r2SCAN + spin-orbit coupling run on Ca(BF4)2 (calcium tetrafluoroborate) [No. 12], positive charge carriers (holes) (remark: The holes are so heavy that they may hop rather than move in bands, which the calculation assumes) finished: Seebeck coefficient at 600 K (doping 1e+18 per cm³) = 881 μV/K, Seebeck coefficient at 600 K (doping 1e+19 per cm³) = 682 μV/K, Seebeck coefficient at 600 K (doping 1e+20 per cm³) = 484 μV/K, Seebeck coefficient at 600 K (doping 1e+21 per cm³) = 286 μV/K
DFT-r2SCAN run on barium palladium sulfide BaPd2S4 [No. 11] finished: band gap's slope at 300 K (by vibrations at a fixed lattice) = -0.44 meV/K, band gap's zero point shift (by vibrations at a fixed lattice) = -86 meV, band gap's shift at 300 K (by vibrations at a fixed lattice) = -181 meV
DFT-r2SCAN run on CaMoO4 (calcium molybdenum oxide) [No. 12], O 1s level, reference: IrO2, in space group 136 finished: binding energy from the valence band top = 528.09 eV, binding energy shift = -1.91 eV, initial state part of the shift = -3.66 eV, screening part of the shift = 1.74 eV
DFT-r2SCAN run on InGeIrO6 [No. 163], at 300 K finished: lattice thermal conductivity within one 100 nm grain (a) = 7.9 W/(m K), lattice thermal conductivity within one 100 nm grain (b) = 7.9 W/(m K), lattice thermal conductivity within one 100 nm grain (c) = 5.5 W/(m K)